Computed values

## the gas-phase reaction InH3 + HF → InH2F + H2
r²SCAN-D4//PBE0-D3(BJ) results
remark: not checked against measurements
ΔH_298K for the reaction: -76.6 kJ/mol

## AlN (wurtzite), Be content 16.7% and Hf content 16.7% of cation sites, σ = 0, single SQS configuration, Al$_{32}$Be$_8$Hf$_8$N$_{48}$
r²SCAN+rVV10 results
open-circuit LA velocity along c, v$_L$^D: 7.97 km s⁻¹

## hydrogenated amorphous silicon carbonitride (SiCN:H) with 39% H (modelled as Si36N22C28H54), reaction Si-H + HBr → Si-Br + H2 of one molecule with one Si-H bond, lowest found in a search over such bonds
r²SCAN on r²SCAN+rVV10 geometries results
remark: the same calculation in r2SCAN+rVV10 missed its lab check on reaction energies; the glass is a bond-switching model
reaction energy ΔE (from the isolated molecule and bare glass, byproduct released as gas, negative if favorable): -0.96 eV

## adsorbed Co(CH$_3$C(O)CHC(CH$_2$)O) on CoAl(110) with mixed Al/Co termination
optB88-vdW//rev-vdW-DF2 results
remark: the same calculation in rev-vdW-DF2 missed its lab check
formation energy w.r.t. Co(s) + CH$_4$(g) + H$_2$O(g) + H$_2$(g): 4.66 eV

## amorphous Si3N4 with 4.3 NH2 and 4.3 NH per nm², reaction N-H* + HfCl4 → N-HfCl3* + HCl at a full inhibitor layer of trichloro(propyl)silane (bound by Si(nPr)Cl3 + H* → SiC3H7Cl2* + HCl; 2.6 per nm²), 1.16 nm² cell
rev-vdW-DF2//r²SCAN+rVV10 results
remark: not checked against measurements; an unconfirmed saddle; its edge-sharing tetrahedra may be unusually reactive; one patch of a glass that a learned potential made; the slab has a lower form
ΔE$_{TS}$ (vs. separated reactants): 1.56 eV
E$_a$ from the adsorbed state: 2.11 eV
transition-state destabilization by the inhibitor (positive if raised), inhibited minus uninhibited surface at their respective best sites: 2.63 eV

## the reactant complex of the gas-phase ligand exchange ZrCl4 + Al(CH3)3 → Zr(CH3)Cl3 + Al(CH3)2Cl, singlet
ωB97X-D3(BJ) results
zirconium–chlorine distance for the bond that the reaction cleaves: 2.61 angstrom
Mayer bond order of the reaction's scissile Zr–Cl bond: 0.52
aluminum–carbon distance for the bond that the reaction cleaves: 2.01 angstrom
Mayer bond order of the reaction's scissile Al–C bond: 0.79
r_Zr–C (bond formed during the reaction): 2.59 angstrom
MBO of the Zr–C bond that forms in the reaction: 0.39

## H-covered Si(001)-2×1 with unrebonded SB steps, reaction Si3H8(g) + H* → SiH3* + Si2H6(g) (exchange with a surface group; the molecule's Si atom gives one of its own H atoms to the leaving group, and takes the surface's) at a surface Si atom at a step's edge, 4.73 nm² slab cell
transition-state theory on HSE06-D3(BJ)//r²SCAN+rVV10 results
remark: not checked against measurements
lg(k/s⁻¹), adsorbed state → TS, at 800 °C: 5.0
lg(k/s⁻¹), adsorbed state → TS, at 1000 °C: 6.1

## gaseous [(TaCl5)2]⁻, doublet, anion of: tantalum pentachloride dimer
ωB97X-D3(BJ) results
zero-point energy: 0.374 eV

## 4-formula-unit perovskite SrTiO$_3$ cell containing 1 La and 1 Na in place of Sr atoms, most stable configuration found, fully relaxed, P1 symmetry, pseudocubic a ≤ b ≤ c
r²SCAN+rVV10 results
remark: not checked against measurements; its symmetry isn't settled
lattice constant a: 3.862 angstrom
unit-cell edge length b: 3.873 angstrom
length of lattice vector c: 3.896 angstrom
formula-unit volume: 58.29 Å^3
average inter-octahedral bond angle at the shared anions: 166.7 °

## bare Cu(111), reaction RuO4 → RuO3* + O* at a full inhibitor layer of 1-hexyne (bound by BuCCH → C6H9* + ½ H2; 6.1 per nm²), 1.48 nm² cell, gas at 10 Pa
transition-state theory on rev-vdW-DF2//r²SCAN+rVV10 results
remark: not checked against measurements; each molecule is taken to wait as the bound ion; from a constrained structure, not a true saddle; the adsorbed precursor is ionized, so this holds only at about one per cell; the inhibitors move aside, over an unknown barrier; the rate leaves out the wait in a deeper state, so may be far too fast; the top may be a constrained point on the way into the layer; with estimated vibrations
activation energy of the reaction from the adsorbed state, from the local Arrhenius slope at 250 °C: 1.50 eV
log10 of the surface reaction rate constant relative to the adsorbed state, k in s⁻¹, T = 250 °C: -2.4

## H-passivated Si(001)-2×1, reaction Si2Cl6(g) + H* → SiCl3* + SiHCl3(g) (exchange with a surface group; the two bonds swap partners) at a surface Ge atom next to Si, periodic cell with a 2.36 nm² cross section
transition-state theory on rev-vdW-DF2//r²SCAN+rVV10 results
remark: not checked against measurements; a lower path may exist
log10(k$_f$/s⁻¹) at 800 °C starting from the adsorbed pre-reaction complex: 3.5
log10(k$_f$/s⁻¹) at 1000 °C starting from the adsorbed pre-reaction complex: 5.0

## amorphous phase of In-Ga-Zn-O with 10:1:1 cation stoichiometry, O atom (bonded to 3 In and 1 Zn; 3.24 Å from the defect) at interstitial H (charge -1; as H on metal; nearest metals In at 1.8 Å, In at 2.1 Å, Ga at 2.9 Å, In at 3.6 Å and In at 3.7 Å)
r²SCAN results
remark: such values missed their lab check; a learned potential made the glass; usually not the lowest form at this charge
oxygen-17 quadrupolar coupling C_Q: 2.98 MHz
η$_Q$: 0.20

## gas-phase silylation Si(CH3)3(N(CH3)2) + SiH4 → CH3Si(CH3)2SiH3 + HN(CH3)2
PW6B95-D3(BJ)//ωB97X-D3(BJ) results
remark: not checked against measurements
298 K reaction enthalpy: 58.5 kJ/mol

## the gas-phase ion-pair formation e⁻ + MoCl5(NHMe) → MoCl5⁻ + NHMe⁺ (rearranged) + e⁻
PBE0-D3(BJ)//ωB97X-D3(BJ) results
remark: not checked against measurements
thermochemical threshold E$_{th}$(0 K): 3.40 eV

## Ru(0001) (clean surface), reaction HfCp2Cl2 → Hf(C5H5)2Cl* + Cl* (HfCp2Cl2 = dichlorobis(cyclopentadienyl)hafnium) at a full inhibitor layer of acetic acid (bound by AcOH → C2H3O2* + ½ H2; 7.6 per nm²), 1.57 nm² periodic slab, gas held at 10 Pa
transition-state theory on rev-vdW-DF2//r²SCAN+rVV10 results
remark: not checked against measurements; a surface atom is drawn up, over an unknown barrier; an inhibitor lifts off the surface, over an unknown barrier; from a constrained structure, not a true saddle; includes a rearrangement of the surface; the final products' energy is unknown; the inhibitors move aside, over an unknown barrier; with estimated vibrations
log10 of the site-normalised net rate (s⁻¹) at 150 °C, parallel reactions not considered: -47.1
log10 of the site-normalised net rate (s⁻¹) at 250 °C, parallel reactions not considered: -38.5
log10 of the site-normalised net rate (s⁻¹) at 350 °C, parallel reactions not considered: -32.7

## gas-phase RhH(PF$_3$) fragmentation yielding RhH and PF$_3$
B2GP-PLYP-D3(BJ)//ωB97X-D3(BJ) results
remark: not checked against measurements
bond cleavage energy at 0 K: 2.35 eV

## aluminum arsenide, $\mathrm{Au_{i}}$ defect
HSE06 results
remark: a lower state may be missing; this method missed its lab check
highest stable charge state: 1 e
lowest value of q among the stable charge states: -1 e

## Na_Pb at the 180° (100) domain wall in tetragonal PbTiO$_3$, coherently strained on SrTiO$_3$, defect in the -1 charge state at (0, 0, 0) of the non-polar reference cell, areal defect density on the wall 1/65 Å⁻²
HSE06 on r²SCAN+rVV10 geometries results
remark: not checked against measurements; uncorrected for its images' field, which can attract the wall
E$_{bind}$ (defect–wall, positive when attractive): 0.126 eV
abs(ΔE) between the two domains: 0.000 eV

## pristine AlN(10$\bar{1}$0), surface N atom (bonded to 2 Al, and to S of the adsorbate; 0.4 Å above the adsorbate-free surface's top heavy atom) beside reacted SF6 (split into F3S (on N) and 3 × F (on Al)), adsorbed at an areal density of 1.08/nm²
HSE06 ΔSCF on r²SCAN+rVV10 geometries results
remark: its lab check passed, but had no case like this; other products may be lower; less sure, as electrons probably drifted into a level that the hole pulls down
N 1s core ionization energy (relative to the vacuum level of the surface with no adsorbate, calibrated using one experimental peak): 405.39 eV
E$_B$(N 1s) − E$_B$(substrate N 1s): 4.26 eV

## clean (2×1)-reconstructed Si$_{0.25}$Ge$_{0.75}$(001), reaction PH3(g) → PH2* + H* (dissociative adsorption) at the two atoms of one dimer (bare Si and bare Si), 2.51 nm² slab cell
transition-state theory on rev-vdW-DF2//r²SCAN+rVV10 results
remark: r2SCAN+rVV10 missed its lab check on barriers; one random arrangement of the alloy
log10 r (r in s⁻¹ per free site), from the gas phase at 1 Torr and 400 °C: 4.5
log10 r (r in s⁻¹ per free site), from the gas phase at 1 Torr and 500 °C: 4.3
lg(k/s⁻¹), adsorbed state → TS, at 300 °C: 6.5
lg(k/s⁻¹), adsorbed state → TS, at 400 °C: 7.4
lg(k/s⁻¹), adsorbed state → TS, at 500 °C: 8.0

## amorphous phase of In-Ga-Zn-O with 1:3:2 cation stoichiometry, hydroxyl's O at interstitial H (charge +1)
HSE06 ΔSCF on r²SCAN geometries results
remark: a learned potential made the glass
site-to-site variation (1σ) in the O 1s core-level shift across 21 sites: 0.39 eV

## hydroxylated wurtzite ZnO(0001), with 5.6 bridging OH per nm², surface Zn atom (bonded to 4 O; 1.2 Å below the adsorbate-free surface's top heavy atom; one of 2 alike) beside the adsorbed product of the step OH* + aniline → NHPh* + H2O, coverage 0.92 per nm²
r²SCAN ΔSCF on r²SCAN+rVV10 geometries results
remark: the slab has an unscreened polarization field; the product may have lower forms
Zn 2p3/2 XPS shift due to final-state effects, measured from the substrate's own peak: 0.13 eV

## amorphous phase of In-Ga-Zn-O with 3:1:2 cation stoichiometry, O atom (bonded to 1 In and 3 Zn at 1.97 to 2.17 Å), defect-free, melt-quenched sample 5
HSE06 on r²SCAN geometries results
remark: such values missed their lab check; a learned potential made the glass
oxygen-17 quadrupolar coupling C_Q: 1.85 MHz

## coherently strained Ta film on bare TiC(100)
r²SCAN+rVV10 results
remark: this method missed its lab check on wetting
formation energy per atom of monolayer 1 relative to the unstrained bulk metal (negative = wetting): 0.80 eV
layer 2 addition energy per atom, relative to the equilibrium bulk metal: 0.30 eV
layer 3 addition energy per atom, relative to the equilibrium bulk metal: 0.03 eV
areal energy cost of depositing the first monolayer from the bulk metal (negative if favorable): 1.38 J/m²
energy released per atom on forming the first monolayer from free gas-phase atoms (positive if exothermic): 7.50 eV

## amorphous phase of In-Ga-Zn-O with 2:1:2 cation stoichiometry, Ga atom (bonded to 4 O at 1.81 to 1.89 Å), defect-free, melt-quenched sample 4
LAK on r²SCAN geometries results
remark: such values missed their lab check; a learned potential made the glass
⁷¹Ga C_Q: -7.9 MHz

## reaction GaBr$_2$I(g) → GaBr$_2$(g) + I(g)
ωB97M-V//ωB97X-D3(BJ) results
remark: not checked against measurements
bond cleavage energy at 0 K: 2.74 eV

## layered hexagonal (held flat) AlN with La on 8.33% of the cation sites, with the dopants filling adjacent basal planes in turn, stress-free, Al44La4N48 cell
r²SCAN results
remark: not checked against measurements
E − E$_{wz}$: 315.1 meV per formula unit

## InGaZnO4 in P2/m, Sb on Ga's site, with its cations ordered, net spin 1 μB at charge +1 and 0 μB at charge 0
HSE06 results
remark: one charge is never the lowest (negative U)
ε(0/1+) − E$_v$: 2.50 eV
E$_c$ − ε(0/1+): 0.52 eV

## cyclo[CH$_2$CH$_2$CHCHCH$_2$CHCHCH]* → cyclo[CH$_2$CHCHCHCH$_2$CHCHCH]* + H* on Rh(111)
RPBE//rev-vdW-DF2 results
forward barrier E$_a$,fwd, referenced to the adsorbed reactant: 0.55 eV

## amorphous SiO$_2$ with 1.4 × 10¹⁴ free OH groups/cm², etch step (*O)2SiF2 + HF(g) → (*O)SiF3 + *OH (HF breaking the Si-O back bond; once the site has reacted with 1 HF), site: Si, initial bonds: F 1.58 Å, F 1.58 Å, O 1.59 Å, O 1.60 Å, bond broken: 1.60 Å, cell area: 1.45 nm²
transition-state theory on HSE06-D3(BJ)//r²SCAN+rVV10 results
remark: r2SCAN+rVV10 missed its lab check on barriers; one patch of a glass that a learned potential made; one site of one small amorphous model; the surface is metastable, as it has a lower form
log₁₀ of the barrier-crossing rate (s⁻¹ per free site) from the gas phase at 25 °C and 1 Torr: -7.0
log₁₀ of the barrier-crossing rate (s⁻¹ per free site) from the gas phase at 250 °C and 1 Torr: -3.0
log₁₀ of the barrier-crossing rate (s⁻¹ per free site) from the gas phase at 600 °C and 1 Torr: -0.8
log₁₀[k(25 °C)/s⁻¹] for reaction from the adsorbed complex: -3.3
log₁₀[k(250 °C)/s⁻¹] for reaction from the adsorbed complex: 3.3
log₁₀[k(600 °C)/s⁻¹] for reaction from the adsorbed complex: 6.8

## decomposition of surface-bound SiC to surface-bound carbon and silicon atoms on aluminum/nickel-terminated NiAl(110)
rev-vdW-DF2 results
C–Si distance in the transition state, breaking bond: 2.83 angstrom
absolute value of the transition-state imaginary frequency, frozen slab: 26 cm-1
net atomic Bader charges summed over the adsorbate in the transition state: -2.20 e
ΔZPE‡ (forward): -0.01 eV

## In_i in a-SiOCN:H (11% H), charge state q = 0, lowest-energy site per supercell, averaged over supercells
PBEsol on r²SCAN geometries results
remark: not checked against measurements; the glass is a bond-switching model
solution energy with bulk indium as the reference state: 1.81 eV
formation energy with μ_In set to the energy of an isolated In atom: -0.92 eV